## At2Br in C2, No. 5
HSE06+D3(BJ) results
calculated band gap: 1.58 eV

## GaInAl2TeSe3 in Pm, No. 6
DFT-LDA results
remark: doubtful: it includes the strain energy of another functional's geometry
energy of formation: -0.53 eV/atom

## Ca5SrS6 in C2/m, No. 12, substitutional Se impurity at the S site (site 1 of 2), 1 of 18 replaced
DD-PBE0 results
calculated widest gap near the Fermi level: 3.922 eV
calculated gap between filled and empty levels: 3.922 eV

## SrRu2O6 in P-31m, Mn substituting for Ru, 1 in 6
mBEEF results
remark: doubtful: the moment doesn't fit the electron count, so bands are partly filled on this k-mesh
net spin moment of the cell: 4.851 μB
largest spin moment on one atom: 2.690 μB

## L12 Ru3Nb, substitutional Hf impurity at the Ru site, 1 of 24 replaced
GGA-PBEsol results
density of states within about 0.4 eV of the Fermi level: 1.079 states/eV per atom

## ScAuZnIn in F-43m
GGA-PBEsol results
shear modulus (Hill average): 29.06 GPa
Young's modulus (Hill average): 79.61 GPa
elastic constant C11: 116.4 GPa
elastic constant C12: 94.87 GPa
elastic constant C44: 54.94 GPa
Poisson's ratio (Hill average): 0.370

## InAl5As6 in C2, (100) surface, 6.1 Å film
PET-OMAD-S (machine-learned potential) results
surface energy: 0.79 J/m2

## Ti2Cs2TeSe3 in P1, No. 1
PBEsol+DMFT results
calculated band gap: 0.00 eV

## TaHfC2 (100) in P4/nmm, No. 129, t_film = 6.4 Å
GGA-PBEsol results
surface energy: 3.72 J/m2

## Zr5Sb3 in P63/mcm, neutral Zr interstitial, 32-atom cell, Zr-rich
r2SCAN-L results
remark: doubtful: it includes the strain energy of another functional's geometry
defect formation energy: 1.34 eV

## Hf8InGaAl2N4 in Imm2
GAM results
density of states within about 0.4 eV of the Fermi level: 0.333 states/eV per atom

## MoNbS3Se in P1, No. 1
r2SCAN+D3(BJ) results
lattice constant a: 3.293 Å
lattice constant b: 5.705 Å
lattice constant c: 6.386 Å
density: 5.271 g/cm³
mean distance to the nearest neighbour: 2.438 Å
mean distance from Mo to its 6 nearest neighbours: 2.456 Å

## Ni2CeAs2 (100) in P4/nmm, No. 129, t_film = 4.2 Å
optPBE-vdW results
work function: 4.29 eV

## MgCa2Se3 (100) in Immm, No. 71, t_film = 8.1 Å
vdW-DF3-opt1 results
ionization energy: 4.81 eV

## Mo6W (101) in I4/mmm, No. 139, t_film = 9.3 Å
HSE results
calculated band gap: 0.00 eV

## AlAg2 (010) in P2_1/m, No. 11, t_film = 6.0 Å
HISS results
density of states within about 0.2 eV of the Fermi level: 0.238 states/eV per atom

## NiTi5Sb3 in P6_3/mcm, No. 193
OFR2 results
density of states within about 0.4 eV of the Fermi level: 0.771 states/eV per atom

## Hf3Si2 in P4/mbm, Pd substituting for Si, 1 in 12
AM05 results
density of states within about 0.4 eV of the Fermi level: 0.718 states/eV per atom

## Li4Rb4SeSTe2 in I4mm, No. 107
DFT-LDA results
volume: 26.6 Å³/atom

## PbCd3SSeTe2 in Fmmm, No. 69
DFT-LDA results
remark: doubtful: it includes the strain energy of another functional's geometry
energy of mixing from Pb4SSeTe2 and Cd4SSeTe2 in the Pmmm structure: -15.01 meV/atom

## PuSb (001) in Fm-3m, No. 225, t_film = 12.3 Å
HSE12 results
calculated band gap: 0.00 eV

## InAl4As4Sb in R3m, (11-20) surface, 6.2 Å film
GGA-PBEsol results
ionization energy: 5.15 eV

## Ni4MgO8 in R-3m, No. 166
vdW-DF-cx results
largest spin moment on one atom: 1.490 μB

## RbGdTe4 in P4/nbm, Bi substituting for Te, 1 in 16
r²SCAN results
remark: doubtful
net spin moment of the cell: 28.56 μB
largest spin moment on one atom: 7.115 μB